DFT results

Nb<sub>3</sub>Bi in Pm-3n, No. 223; r²SCAN; calculated band gap E<sub>g</sub>: 0.00 eV [expt.: band gap 0 eV (A15, a metal, no gap)]
Ti<sub>2</sub>Pd<sub>2</sub>Au in Cmcm, No. 63; GGA-PBEsol; formation energy per atom: -0.58 eV atom⁻¹
Co3NiSi8 in Pm-3m; r²SCAN; 300 K resistivity of 8-nm-wide square nanowires from r2SCAN, corrected for spin-orbit interaction where applicable: 23.3 μΩ·cm; electron mean free time in the Drude model at 300 K: 16.4 fs; phonon contribution to the resistivity at 77 K from Ziman's formula with the r2SCAN functional and any spin-orbit coupling (SOC) correction: 0.70 μΩ·cm; ħω_p (r²SCAN): 5.91 eV; relative increase in electron-phonon resistivity with temperature at 300 K in r²SCAN (spin-orbit correction included, if any): 0.423 % per K; resistivity along the most resistive direction divided by that along the least resistive (r²SCAN, any spin-orbit correction included): 1.00
scheelite-type BaMoO<sub>4</sub>; r2SCAN+U; ρ<sub>calc</sub>: 4.91 g/cm3; energy relative to the most stable decomposition products: -113 meV atom⁻¹ [expt.: density 4.975 g/cm³ (scheelite)]